Calculated properties

NaNbB4 in P6/mmm
functional: DFT (r2SCAN)
computed bandgap energy: 0.0 eV